DFT results

## alpha-quartz SiO2 [P3221], Sn on Si's site next to interstitial K, in its lowest form at each charge
DD-r2SCAN results
remark: depends on the cell's size; not checked against measurements
lowest principal value of the elastic dipole (positive if it expands the crystal) (charge +1, Fermi level at the valence band top): 3.6 eV
middle principal value of the elastic dipole (positive if it expands the crystal) (charge +1, Fermi level at the valence band top): 7.8 eV
highest principal value of the elastic dipole (positive if it expands the crystal) (charge +1, Fermi level at the valence band top): 16.7 eV

## HCOOH* dissociating to HCO* + OH* on Mo(321) carrying 1.2 preadsorbed ethylbenzene per square nanometre, 1.67 nm² cell, PhEt: ethylbenzene
harmonic transition-state theory on r2SCAN+rVV10//rev-vdW-DF2 results
remark: the same calculation in rev-vdW-DF2 missed its lab check on clean surfaces' barriers
log10 of the forward rate constant in s⁻¹ (200 °C): 10.0
log10 of the forward rate constant in s⁻¹ (300 °C): 10.5
log10 of the forward rate constant in s⁻¹ (400 °C): 10.9
log10 of the backward rate constant in s⁻¹ (300 °C, per site at unit coverages): -6.2

## a shorted capacitor of tetragonal (P4mm) PbZr0.5Ti0.5O3 (001) between Pt(001) electrodes, 16 cation planes thick, ending in (Zr,Ti)O2 below and PbO above, ordered alloy, fcc Pt strained to fit the film, abrupt single-domain model
TASK on r2SCAN+rVV10 geometries results
remark: not checked against measurements; such voltages were far off in lab checks, mostly with the wrong sign
built-in voltage (top electron barrier minus bottom, at zero displacement field): 0.50 V

## MgO (magnesium oxide), Pt atom occupying a Mg lattice site (PtMg), net spin moment: 0 μB for charge +2, 1 μB for charge +1
HSE results
remark: such energies were too low in their lab check
vertical emission energy if radiative (electron capture at charge +2): 2.03 eV
vertical photoionization energy (electron release from charge +1): 5.54 eV
vertical emission energy if radiative (hole capture at charge +1): 1.00 eV
vertical photoionization energy (hole release from charge +2): 4.51 eV

## amorphous gallium zinc oxide with an atomic Ga:Zn ratio of 1:1, Zn atom (bonded to 4 O; 3.74 Å from the defect) at an O vacancy holding one H (charge +1; as H on metal; the missing O was bonded to 1 Ga and 2 Zn; nearest metals Zn at 1.6 Å, Zn at 1.9 Å, Ga at 2.8 Å, Ga at 3.2 Å and Ga at 3.4 Å)
LAK on r2SCAN geometries results
remark: such values missed their lab check; a learned potential made the glass; includes a lasting rearrangement of the glass; the sign means little, as η is near 1
quadrupole coupling C_Q of ⁶⁷Zn: -11.1 MHz

## Sc on Hf's site near the interface of monoclinic HfO2(001) on amorphous SiO2, 1.1 Å into the monoclinic HfO2 from interface 2, at a site bonded to 7 O
HISS results
remark: one site in one model; a metastable level in HSE06; involves a charge at which the stack's own anions bond to each other; the same calculation in HSE06 missed its lab check
transition level above valence band of monoclinic HfO2 (+1/0): 1.88 eV

## amorphous indium zinc oxide with an atomic In:Zn ratio of 2:1, O atom (bonded to 2 In and 2 Zn; 3.05 Å from the defect) at interstitial H (charge +1; as a hydroxyl; nearest metals Zn at 2.3 Å, In at 2.6 Å, In at 2.7 Å, In at 2.8 Å and In at 3.0 Å)
LAK on r2SCAN geometries results
remark: such values missed their lab check; a learned potential made the glass
quadrupole coupling C_Q of ¹⁷O: -2.97 MHz

## cubic indium oxide, N atom occupying an O lattice site (NO), net spin moment: 1 μB for charge 0, 0 μB for charge -1
DD-r2SCAN results
remark: such values missed their lab check
relaxation energy (charge 0, from the geometry of charge -1): 1.02 eV
Huang Rhys factor (charge 0, from the geometry of charge -1): 30
effective phonon energy (charge 0, along the 0/-1 configuration coordinate): 30 meV
relaxation energy (charge -1, from the geometry of charge 0): 1.20 eV
Huang Rhys factor (charge -1, from the geometry of charge 0): 29
effective phonon energy (charge -1, along the 0/-1 configuration coordinate): 38 meV